First-principles data

[HSE06] wurtzite ZnO (No. 186), molybdenum substitutional on zinc (MoZn), charge +2, spin 1, about C3v symmetry, nucleus: Zn with 4 O at 1.96 to 2.03 Å, 3.45 Å from the atom with the most spin, mean of 3 alike (remark: the isotropic part lacks core polarization): principal component of A(⁶⁷Zn) with the smallest absolute value = 4.14 MHz, ⁶⁷Zn principal hyperfine coupling constant (intermediate in magnitude) = 4.16 MHz, ⁶⁷Zn HFC tensor eigenvalue of greatest magnitude = 4.92 MHz